Calculated properties

According to r2SCAN+rVV10, the etch step (*O)3Si(OSi(CH3)3) + HF(g) + H2O(g) → (*O)2SiF(OSi(CH3)3) + *OH + H2O(g) (HF breaking the Si-O back bond, with H2O as the proton's relay) on TMS-functionalized amorphous SiO₂ with 2.1 O-TMS groups/nm² and 2.1 OH groups/nm² (reaction site: Si, initial bonds to O: 1.59, 1.61, 1.65 and 1.65 Å, bond broken: 1.61 Å, cell area: 1.45 nm²) (remark: one patch of a glass that a learned potential made; one site of one small amorphous model; the saddle covers only part of the step) has a zero-point correction to the activation barrier (from the adsorbed state) of -0.04 eV and a zero-point correction to the transition-state energy (relative to the separated reactants) of 0.15 eV.